First-principles data

B3Ir (P-6m2), neutral B vacancy defect (4-fold site), 72-atom cell, Ir-rich growth conditions / vdW-DF-cx (remark: doubtful: it includes the strain energy of another functional's geometry) / formation energy 0.3 eV
Br4CaK2 (C2/m), (100) surface plane, t_film = 12.2 Å / PET-OMat-S (machine-learned potential) / surface energy 0.1 J/m^2
MoS4V (C2/m), two-dimensional crystal, 2L / rev-vdW-DF2 / N(E) within ~0.2 eV of EF 0.552 states/eV per atom
Cu5RuTi6 (Cm), neutral antisite Ru on the Cu sublattice (site 3 of 3), 36-atom simulation cell, with respect to the elemental phases / r2SCAN / formation energy -0.1 eV
BaCoO8V2 (P-3), (10-10) surface plane, t_film = 4.5 Å / r2SCAN / net magnetization 0.1 μB per atom
Pt3S2Se3Te (P3m1), neutral antisite Pt on the Se sublattice (site 2 of 3), supercell of 36 atoms / r2SCAN+D3(BJ) (remark: doubtful: the result may have an error that comes from the set-up or the analysis) / average outward displacement of the defect's nearest neighbors -0.057 Å
Nb5Pd4Au (P4/mmm) / r2SCAN+SOC (remark: doubtful: it includes the strain energy of another functional's geometry) / ΔEf -0.3 eV/atom
copper(II) molybdate-III (P-1), Zn at the Cu position, 1 out of 4 / PBEsol (remark: not the ground state) / N(E) within ~0.4 eV of EF 0.188 states/eV per atom / spin polarization near EF -17.72 % / total spin moment per cell 2.923 μB / largest single-site spin moment (m_max) 0.584 μB
GeO2 (Pnma), (100) surface, 4.8 Å film / PBEsol+D3 / conduction band minimum below the vacuum level 4.6 eV
Ge11Si (Pm), neutral Ge vacancy defect (site 3 of 11), 48-atom cell, Si-rich growth conditions / r2SCAN (remark: doubtful) / formation energy 2.8 eV
Cu2ZnGeTe4 (I-4), Cd substituting for Zn, 1 in 4 / optB88-vdW (remark: doubtful: it includes the strain energy of another functional's geometry) / substitution energy 0.2 eV
AuSn3Sb2 (I4/mmm) / HSE06 / N(E) within ~0.4 eV of EF 0.391 states/eV per atom
C2NbTa2W (P3m1), (11-20) surface plane, t_film = 7.7 Å / r2SCAN+SOC / calculated Eg 0.0 eV
Ag5Pt (P-62m), (10-10) surface plane, t_film = 8.5 Å / LDA (remark: doubtful: it includes the strain energy of another functional's geometry) / surface energy 1.5 J/m^2
S2SeTe2Zn5 (I-4m2), (100) surface plane, t_film = 6.1 Å / r2SCAN+rVV10 / calculated Eg 1.7 eV
Cd2HgS4Zn (Pm), In at the Hg position, 1 out of 4 / SevenNet-l3i5 (machine-learned potential) / substitution energy -0.9 eV
BaSrTe2 (R-3m), (10-10) surface plane, t_film = 8.3 Å / PBEsol / ionization potential (IP) 3.9 eV
CaCo2Sb2 (I4/mmm), (101) surface plane, t_film = 11.8 Å / r2SCAN / average nearest-neighbor distance ⟨dNN⟩ 2.619 Å / film thickness measured between the outermost atomic centers 11.58 Å / shortest interatomic distance d_min 2.475 Å
alpha-lead monoxide (P4/nmm) / r2SCAN+D3(BJ) (remark: doubtful) / c 5.032 Å; vs experiment: a = 3.976, c = 5.025 Å (tetragonal)
AsRhZr (Pnma), (010) surface plane, t_film = 5.9 Å / r2SCAN / N(E) within ~0.2 eV of EF 0.551 states/eV per atom
zinc(II) oxide (ZnO) (I4/m), (110) surface plane, t_film = 11.6 Å / LDA / conduction band minimum below the vacuum level 4.8 eV; vs experiment: ZnO (P63mc): electron affinity = 4.35 eV (approximate)
Cd4SeTe3 (Amm2) / GLLB-SC / calculated Eg 1.0 eV
BiSb3Y4Zr4 (Amm2) / PET-OMat-S (machine-learned potential) / average volume per atom 26 Å³ per atom
CHfInNb (P-3m1), (11-20) surface plane, t_film = 8.1 Å / r2SCAN / N(E) within ~0.2 eV of EF 0.630 states/eV per atom